Simulation summary

r²SCAN + spin-orbit coupling gives n-type carriers in LiAl(PO4)(OH) in P-1 a Seebeck coefficient at 600 K (doping 1e+18 per cm³) of -498 μV/K, a Seebeck coefficient at 600 K (doping 1e+19 per cm³) of -302 μV/K and a Seebeck coefficient at 600 K (doping 1e+20 per cm³) of -127 μV/K.
r²SCAN + spin-orbit coupling predicts that holes in Sr2TiO3F2 in P4/nmm has a highest power factor over relaxation time (300 K) of 7.6 ×10¹⁰ W/(m K² s), a highest power factor over relaxation time (600 K) of 15 ×10¹⁰ W/(m K² s) and a highest power factor over relaxation time (900 K) of 21 ×10¹⁰ W/(m K² s).
HSE06 predicts that AgScP2S6 in P-31c has an electronic permittivity of 5.67, a refractive index of 2.38, a birefringence of 0.451, a reflectance below the gap of 0.167 and an electronic polarisability of 30.9 Å³ per formula unit.
HSE06 + spin-orbit coupling gives electrons in AuP in Imma a Seebeck coefficient at 300 K (doping 1e+18 per cm³) of -367 μV/K, a Seebeck coefficient at 300 K (doping 1e+19 per cm³) of -182 μV/K and a Seebeck coefficient at 300 K (doping 1e+20 per cm³) of -57 μV/K.
r²SCAN predicts that PbZrO3 in P21/c has a rms displacement along one axis at 298 K (Pb) of 0.098 Å, a rms displacement along one axis at 298 K (Zr) of 0.074 Å and a rms displacement along one axis at 298 K (O) of 0.099 Å.
HSE06 + spin-orbit coupling gives electrons in NaGeTaO5 in C2/c a highest power factor over relaxation time (with a coefficient of at least 100 microvolt per K, 300 K) of 3.7 ×10¹⁰ W/(m K² s) and a highest power factor over relaxation time (with a coefficient of at least 100 microvolt per K, 600 K) of 13 ×10¹⁰ W/(m K² s).
r²SCAN predicts that RbLiS in P4/nmm has a vibrational free energy (50 K) of 35 meV/atom, a vibrational free energy (100 K) of 30 meV/atom, a vibrational free energy (200 K) of 12 meV/atom, a vibrational free energy (298 K) of -18 meV/atom, a vibrational free energy (600 K) of -149 meV/atom and a vibrational free energy (1000 K) of -383 meV/atom.
r²SCAN predicts that Zr5Sn3B in P63/mcm has a rms displacement along one axis at 298 K (Zr) of 0.068 Å, a rms displacement along one axis at 298 K (Sn) of 0.073 Å and a rms displacement along one axis at 298 K (B) of 0.079 Å.
HSE06 + spin-orbit coupling gives n-type carriers in KB21H18 in C2 a Seebeck coefficient at 900 K (doping 1e+18 per cm³) of -759 μV/K, a Seebeck coefficient at 900 K (doping 1e+19 per cm³) of -561 μV/K, a Seebeck coefficient at 900 K (doping 1e+20 per cm³) of -362 μV/K and a Seebeck coefficient at 900 K (doping 1e+21 per cm³) of -161 μV/K.
HSE06 + spin-orbit coupling predicts that hole carriers in Mg2TaN3 in Cmc21 has a Seebeck coefficient at 300 K (doping 1e+18 per cm³) of 686 μV/K, a Seebeck coefficient at 300 K (doping 1e+19 per cm³) of 488 μV/K, a Seebeck coefficient at 300 K (doping 1e+20 per cm³) of 292 μV/K and a Seebeck coefficient at 300 K (doping 1e+21 per cm³) of 117 μV/K.
r²SCAN gives HoWB4 in Pbam (300 K) a frequency below which heat is carried (50%) of 86 cm-1 and a frequency below which heat is carried (90%) of 141 cm-1.
r²SCAN+rVV10 predicts that rubidium triiodide (RbI3) in Pnma (remark: without LO-TO splitting) has a highest zone-center phonon frequency of 155 cm⁻¹.
HSE06 + spin-orbit coupling predicts that n-type carriers in YBiO4 in P21/c has a Seebeck coefficient at 900 K (doping 1e+18 per cm³) of -543 μV/K, a Seebeck coefficient at 900 K (doping 1e+19 per cm³) of -347 μV/K, a Seebeck coefficient at 900 K (doping 1e+20 per cm³) of -167 μV/K and a Seebeck coefficient at 900 K (doping 1e+21 per cm³) of -55 μV/K.
r²SCAN gives HgZnS2 in P-4m2 a largest Pockels coefficient of 11.4 pm/V, a largest n3r of 216 pm/V and a largest n3r over the permittivity along the field of 12.9 pm/V.
r²SCAN+rVV10 gives Rb2LuScS4 in P-3m1 a rms displacement at 298 K (Rb, c) of 0.105 Å, a rms displacement at 298 K (Rb, perpendicular to c) of 0.120 Å, a rms displacement at 298 K (Lu, c) of 0.089 Å, a rms displacement at 298 K (Lu, perpendicular to c) of 0.076 Å, a rms displacement at 298 K (Sc, c) of 0.091 Å and a rms displacement at 298 K (Sc, perpendicular to c) of 0.086 Å.
r²SCAN gives Na5AuO4 in C2/m (600 K) a median free path (heat carriers) of 13 nm, a median speed (heat carriers) of 2.7 km/s and a median lifetime (heat carriers) of 4.7 ps.